Simulation summary

Compound	Space group	Case	Theory	Result
Nb3VO10	P1, triclinic	under biaxial strain of +0.8% in the (001) plane	r²SCAN	a 4.871 Å; cell length b 5.560 Å; c 6.706 Å; density 4.946 g/cm3; mean nearest-neighbour distance 1.816 Å; shortest Nb–neighbor distance in the first coordination shell 1.773 Å
Ca2SnN2	C2/m, monoclinic	using the Ca2FeN2 cell parameters	GGA-PBEsol	mean nearest-neighbour distance 2.039 Å; average nearest-neighbor distance at the 3-coordinate Sn site 2.077 Å